Computed values

crystal  symmetry  case  method  remark  result
zincblende ZnS  F-43m, cubic  interstitial Si  r²SCAN  this charge state isn't settled  Bader charge of the Si atom (defect charge 0) 0.76 e; Bader charge of the Si atom (defect charge -1) 0.44 e
Si-for-Ti substitution in the TiN(001)/a-Al2O3/TiN(001) stack (excess O: 5.2 nm⁻²)  -  1.0 Å from the terminating plane of the electrode at interface 1, local bonding 5 N + 1 O, density per area 8.6×10¹³ cm⁻²  LAK  one site in one model; the defect moves or rebonds away from this site  Bader charge of the Si atom 3.25 e
amorphous SiO2 with 1.4 free OH per nm²  -  top Si atom (originally bonded to 4 O) carrying 1 SCH3 (the surface has 1 H on its O atoms), 1.45 nm² cell  r2SCAN+rVV10  a state may be metastable; another Si also takes a fifth neighbour, which the equation doesn't show; one patch of a glass that a learned potential made; the site is in a strained three-membered ring; the surface is metastable, as it has a lower form  Bader charge of the Si atom 3.22 e; total Bader charge of the ligands -0.71 e; outward displacement of the Si atom -0.27 Å; length of the Si atom's shortest bond to the surface 1.62 Å